With PBEsol at r²SCAN's lattice, we obtain for B on Al's site next to Si on Al's site in wurtzite AlN (space group P63mc) (charge 0, C1 symmetry) an average distance between the defect B atom and 3 neighboring N atoms of 1.580 Å and a defect bond length d_Si-N (shortest) of 1.697 Å.